Computed values

## Bi5SbTe9 (space group Cm, monoclinic), Bi_Te[0] (site 3 of 6), 30-atom simulation cell, with respect to the elemental phases
PBE+D3 results
remark: doubtful: it includes the strain energy of another functional's geometry
E_form: 0.65 eV